First-principles data

- Zn$_2$Sc (P6$_3$/mmc): DFT (PBEsol) shear modulus of elasticity 56 GPa, modulus of elasticity 139 GPa
- Sr$_4$Be$_2$Al$_6$O$_{27}$B$_8$ (R32): r2SCAN meta-GGA shear modulus of elasticity 23 GPa, modulus of elasticity 63 GPa
- Sr2AlSiBO7 (P21): r2SCAN meta-GGA shear modulus of elasticity 68 GPa, modulus of elasticity 171 GPa
- TiW2 (I4/mmm): r2SCAN meta-GGA shear modulus of elasticity 62 GPa, modulus of elasticity 171 GPa
- Ti$_2$CoNdPbSrO$_9$ (P3c1): r2SCAN+rVV10 shear modulus of elasticity 91 GPa, modulus of elasticity 237 GPa
- Be$_2$Ac$_2$O$_5$ (C2/c): r2SCAN meta-GGA shear modulus of elasticity 78 GPa, modulus of elasticity 199 GPa
- AlFe$_3$Te$_2$ (P6$_3$/mmc): DFT (PBEsol) shear modulus of elasticity 27 GPa, modulus of elasticity 68 GPa
- Mn$_5$Sr$_6$O$_{16}$ (Cmce): r2SCAN+U shear modulus of elasticity 52 GPa, modulus of elasticity 134 GPa
- Sr3Lu4O9 (R32): r2SCAN meta-GGA shear modulus of elasticity 57 GPa, modulus of elasticity 150 GPa
- TlPd$_2$Fe$_6$LaSb$_{24}$ (R$\bar{3}$): r2SCAN meta-GGA shear modulus of elasticity 63 GPa, modulus of elasticity 153 GPa
- ThGe4S6 (P-1): r2SCAN+rVV10 shear modulus of elasticity 13 GPa, modulus of elasticity 31 GPa
- Pb$_2$SrSeS$_2$ (Immm): r2SCAN+rVV10 shear modulus of elasticity 30 GPa, modulus of elasticity 76 GPa
- ZrO$_4$Se (P2$_1$/m): r2SCAN+D4 shear modulus of elasticity 45 GPa, modulus of elasticity 118 GPa
- TiUPa (P$\bar{3}$m1): r2SCAN meta-GGA shear modulus of elasticity 87 GPa, modulus of elasticity 207 GPa
- MoO$_3$ (Pmc2$_1$): r2SCAN meta-GGA shear modulus of elasticity 40 GPa, modulus of elasticity 84 GPa
- BeLiP (P6$_3$mc): r2SCAN+rVV10 shear modulus of elasticity 77 GPa, modulus of elasticity 176 GPa